Calculated properties

We ran DFT-HSE06 on Ho3 S6 Sc1 (space group Ia-3) (remark: 4f levels left out) and found that its theoretical minimum vertical gap between the valence and conduction bands is 3.02 eV and its theoretical band gap in the presence of spin-orbit coupling is 2.97 eV. In experiments on Bi2 Rh1 (α, P21/c), the density is 11.86 g/cm³ (pycnometric). When Bi2 Rh1 (space group P-1) is calculated with r2SCAN+rVV10, the ρ is 11.31 g cm⁻³, the decomposition energy (negative if stable) is 19 meV per atom, the cohesion energy is 3.82 eV per atom and the N(EF) is 0.18 per eV per atom. We ran r2SCAN+rVV10 on Ru1 S1 Sb1 (space group Pbca) and found that its magnetic moment per atom is 0.00 μ_B/atom. When As2 O5 Ti1 (space group P2_1/c) is calculated with DFT-HSE06, the magnetic moment per atom is 0.00 μ_B/atom. When Li4MgGe2Se7 (space group Cc) is calculated with r2SCAN+rVV10, the magnetic moment per atom is 0.00 μ_B/atom. We ran r2SCAN+rVV10 on the (110) face of chalcopyrite AgAlTe2 and found that its surface energy γ is 0.43 J/m². When the (0001) face of In3 Pt2 (space group P-3m1) is calculated with DFT-r2SCAN, the surface energy γ is 0.92 J/m². We ran DFT-HSE06 on As32 Ge15 Pb2 Zn15 (space group P-4) (no spin) and found that its ρ is 5.36 g cm⁻³.